First-principles data

crystal & space group & case & theory & result \\
\hline
Al3Ta5 & No. 140 & lattice parameters set to Ta5Ga3 values & r²SCAN & average nearest-neighbor distance ⟨dNN⟩ 2.666 Å; mean Al-site bond distance (CN = 10) 2.763 Å \\
Rb2KAu3Bi2 & R-3m & +3% shear strain between [0001] and [11-20] & HSE06 & average nearest-neighbor distance ⟨dNN⟩ 3.131 Å; shortest Rb nearest-neighbour distance 3.592 Å; maximum distance from Rb to its first-shell neighbors 4.321 Å \\